First-principles data

DFT (PBEsol) run on Cs4Sn4Br5Cl7 in Pm, No. 6 finished: harmonic mean of the directional hole effective masses = 2.039 m0, maximum zone-centre phonon frequency ω_max of the modelled cell = 257.4 cm⁻¹